double perovskite Ba2ScSbO6 | DFT-HSE06 | highest zone-centre vibration of the computed cell: 765.2 cm⁻¹
cubic ordered Mg0.75Cd0.25Se (P-43m) | DFT-r2SCAN | highest zone-centre vibration of the computed cell: 303.0 cm⁻¹ | energy of mixing from MgSe and CdSe in the F-43m structure: 0.784 meV/atom
monoclinic ordered In0.25Al0.75P0.5Sb0.5 (Cm) | DFT-HSE06 | highest zone-centre vibration of the computed cell: 394.7 cm⁻¹
rhombohedral Mg2AsPSe6 (R3) | HSE06+D3 | highest zone-centre vibration of the computed cell: 461.6 cm⁻¹ | energy of mixing from MgPSe3 and MgAsSe3 in the R-3 structure: 3.619 meV/atom